DFT results

crystal, symmetry, case, functional, remark, result
α-cristobalite SiO2(101) with 4.9 single silanols per nm², -, "band of the torsion of OH2 bonded to La (mixed with the torsion of OH bonded to Si; one mode per cell) at the reacting site before the step La-O-H* + HfCl4 → La-O-HfCl3* + HCl (earlier: LaCp3 binds at O-H and loses Cp as CpH, then H2O replaces the grafted group's Cp with OH, releasing CpH (twice)), 1.6 nm² cell", rev-vdW-DF2, "such values missed their lab check in r2SCAN+rVV10; other bonds also changed, which the equation doesn't show; less sure, as it couples to atoms that were held", harmonic wavenumber 418 cm-1
magnesia (MgO), Fm-3m, "boron–scandium complex (B(Mg)–Sc(Mg)), charge 0, C1 symmetry, local vibrational mode: the highest of 2", HSE06 at r2SCAN's lattice, "its lab check passed, but had no case like this", harmonic wavenumber 924 cm-1
Ge(100)-(2×1) surface made up of H–Ge–Ge–OH dimers with all OH groups on one side of the row, -, "band of the C-C stretch of CH3 bonded to C (mixed with the N-C stretch of CH3 bonded to N; the highest in wavenumber of 3 such; one mode per cell) at the reacting site after the step O-H* + Hf(NEtMe)4 → O-Hf(NEtMe)3* + HNEtMe, cell area 1.3 nm²", PBEsol, the product may have lower forms, harmonic wavenumber 1030 cm-1
bare beta-Si3N4 (0001), -, "band of the antisymmetric C-H stretch of CH3 bonded to N (the highest in wavenumber of 3 such; one mode per cell) at the reacting site after the step SiMe3(NMe2) → SiMe3* + NMe2*, cell area 1.5 nm²", r2SCAN+rVV10, such values missed their lab check in r2SCAN+rVV10; the product may have lower forms, harmonic wavenumber 3136 cm-1; anharmonic wavenumber (Morse estimate) 3001 cm-1; harmonic wavenumber with D in place of H 2319 cm-1
bare rhodium (111) substrate, -, "band of the in-plane vibration of H bonded to three Rh (the higher in wavenumber of 2 such; one mode per cell) at the reacting site before the step Et* + H* → C2H6 (earlier: C2H6 dissociates at a bond to H), cell area 1.0 nm²", rev-vdW-DF2, such values missed their lab check in r2SCAN+rVV10, harmonic wavenumber 814 cm-1
hexagonal gallium(III) nitride, -, "boron–tin complex (B(Ga)–Sn(Ga)), charge +1, C1 symmetry, local vibrational mode: the 3rd highest of 7", HSE06 at r2SCAN's lattice, may lie within the host's longitudinal optical band, harmonic wavenumber 768 cm-1
clean Si(001)-(2×1) surface, -, "band of the antisymmetric Ge-H stretch of GeH2 bonded to two Ge (mixed with the antisymmetric Ge-H stretch of GeH2 bonded to Ge; one mode per cell) at the reacting site after the step Ge2H6(g) → Ge2H5* + H* (at the two atoms of one dimer (bare Si and bare Ge)), cell area 2.4 nm²", r2SCAN+rVV10, the product may have lower forms, harmonic wavenumber 2142 cm-1; anharmonic wavenumber (Morse estimate) 2063 cm-1; harmonic wavenumber with D in place of H 1527 cm-1
hydroxylated (-111)-oriented monoclinic ZrO2 surface with 4.5 × 10¹⁴ bridging OH/cm², -, "band of the Zr-O stretch of OH bonded to Hf and Zr (one mode per cell) at the reacting site after the step O-HfCl3* + H2O → O-HfCl2(OH)* + HCl (earlier: HfCl4 binds at O-H and loses Cl as HCl), cell area 1.3 nm²", r2SCAN+rVV10, "such values missed their lab check in r2SCAN+rVV10; the product may have lower forms; less sure, as it couples to atoms that were held", harmonic wavenumber 406 cm-1; harmonic wavenumber with D in place of H 374 cm-1
bare ruthenium (0001) substrate, -, "gain peak (mostly the C-H stretch of CH bonded to two C and Ru) in the infrared difference spectrum (after less before, reacting groups only, field normal to the surface, 20 cm-1 line width) of the step Cu(acac)2 → Cu(acac)* + acac*, cell area 1.0 nm²", r2SCAN+rVV10, such values missed their lab check in r2SCAN+rVV10; the product may have lower forms, harmonic wavenumber 3150 cm-1
α-Al2O3(0001) surface without adsorbates, -, "band of the antisymmetric Al-O stretch of O bonded to three Al and Hf (mixed with the Al-O stretch of O bonded to three Al and Hf; Hf-O stretch of O bonded to three Al and Hf; the lower in wavenumber of 2 such; one mode per cell) at the reacting site before the step HfCl3* → HfCl2* + Cl* (earlier: HfCl4 dissociates at its bond to Cl), cell area 1.4 nm²", PBEsol, "such values missed their lab check in r2SCAN+rVV10; other bonds also changed, which the equation doesn't show", harmonic wavenumber 744 cm-1
"Si0.5Ge0.5(100) dimer row with OH on Si and H on Ge in every dimer, alternating side to side", -, "band of the bend of OH bonded to Si (mixed with the Si-O stretch of OH bonded to Si; motion of the slab's own bonds; one mode per cell) at the reacting site before the step O-H* + MoO2Cl2 → O-MoO2Cl* + HCl, cell area 1.2 nm²", PBEsol, one random arrangement of the alloy, harmonic wavenumber 858 cm-1
zinc-blende gallium(III) arsenide, F-43m, "magnesium–lithium complex (Mg(Ga)–Li(i)), charge 0, C2v symmetry, local vibrational mode: the 3rd highest of 6", PBEsol at r2SCAN's lattice, -, "harmonic wavenumber (64-site cell, one k-point) 372 cm-1"
cubic indium(III) phosphide, F-43m, "oxygen at the phosphorus position, charge +1, Td symmetry, local vibrational mode: the only one, 3-fold degenerate, in a phonon gap", RPBE at r2SCAN's lattice, "its lab check passed, but had no case like this", "harmonic wavenumber (64-site cell, one k-point) 263 cm-1"
amorphous InGaZnO4 with 6.9 OH per nm², -, "band of the O-H stretch of OH bonded to Ga (one mode per cell) at the reacting site before the step O-AlCl2* + H2O → O-AlCl(OH)* + HCl (earlier: AlCl3 monomer binds at O-H and loses Cl as HCl), 1.2 nm² cell", r2SCAN+rVV10, "such values missed their lab check in r2SCAN+rVV10; one small patch, and a learned potential made the glass", harmonic wavenumber 3808 cm-1; anharmonic wavenumber (Morse estimate) 3622 cm-1; harmonic wavenumber with D in place of H 2772 cm-1
bare molybdenum (110) substrate, -, "band of the Si-H stretch of SiH bonded to four Mo (one mode per cell) at the reacting site after the step SiH2* → SiH* + H* (earlier: SiH4 dissociates at its bond to H, then the fragment gives H to the face), cell area 1.1 nm²", PBEsol, such values missed their lab check in r2SCAN+rVV10; the product may have lower forms, harmonic wavenumber 2094 cm-1
bare aluminum (111) substrate, -, "band of the antisymmetric C-H stretch of CH3 bonded to N (mixed with the symmetric C-H stretch of CH3 bonded to N; the lower in wavenumber of 2 such; 6 modes per cell) at the reacting site after the step Hf(NMe2)4 → Hf(NMe2)3* + NMe2*, cell area 1.1 nm²", r2SCAN+rVV10, such values missed their lab check in r2SCAN+rVV10; the product may have lower forms, harmonic wavenumber (intensity-weighted mean) 2971 cm-1; anharmonic wavenumber (Morse estimate) 2835 cm-1; harmonic wavenumber with D in place of H 2200 cm-1